Computed values

We ran DFT (r2SCAN) on BaPd3Au2 (space group Cmmm) (slab: large) (remark: +1.30 eV and +1.42 eV on other faces) and found that its r2SCAN adsorption energy of H relative to that of S is 1.64 eV.
We ran DFT (r2SCAN) on Na<sub>2</sub>O<sub>2</sub>·8H<sub>2</sub>O (space group C2/c) and found that its heat of formation is -1.09 eV/atom.